tetragonal intermetallic BaCdIn3 in I-4m2, No. 119 / MACE-MPA-0 (machine-learned potential) / mean atomic volume: 30 A^3/atom